| Crystal | Space group | Case | Theory | Remark | Result |
|---|---|---|---|---|---|
| LuZrPt3Au | Cm | - | PBEsol | - | theoretical electronic band gap 0.00 eV |
| trigonal CdHg3S3Se3Zn2 | P31m | - | LDA | - | theoretical lowest direct band-gap energy E_dir 0.149 eV |
| L12 FeNi3 (1 1 1) | Pm-3m | 8.1 Å slab | PET-OMat-S (machine-learned potential) | - | surface energy 2.09 J/m2 |
| In2NP | P3m1 | neutral N vacancy, 36-atom cell, from the pure elements | LDA | doubtful: it includes the strain energy of another functional's geometry | ΔE_f 1.20 eV |
| cubic C4SiTa3 | P-43m | - | LDA | - | density of states within about 0.4 eV of the Fermi energy 0.555 states/eV per atom |
| Pt3PdSi4 | Pm | - | PBEsol | - | a 5.558 Å; lattice constant b 3.578 Å; c 5.955 Å |
| double perovskite strontium aluminum tantalate | - | neutral Li in an interstitial position (Li(i)), vs. pure elements, 40 atoms/cell | PBE | doubtful: it includes the strain energy of another functional's geometry | ΔE_f 2.94 eV |
| MoSTe | - | P substituting for S in a sheet, 8.33% P | HSE06 | doubtful | CBM depth below vacuum 4.10 eV |